DFT results

- CdMgO2 (10-10) surface (space group R-3m), film thickness 3.6 Å: DFT (r2SCAN) theoretical band gap 0.76 eV